KTlTe in Pnma by r2SCAN+rVV10 → electrons per atom (filled shells, K 3p) 6.0, band centre from the valence band top (filled shells, K 3p) -13.84 eV, electrons per atom (filled shells, Tl 6s) 1.8, band centre from the valence band top (filled shells, Tl 6s) -4.97 eV, electrons per atom (filled shells, Tl 6p) 1.3, electrons per atom (filled shells, Te 5s) 1.8
La3BeSbS7 in P63 by r²SCAN → electrons per atom (filled shells, S 3p) 4.7, band centre from the valence band top (filled shells, S 3p) -2.51 eV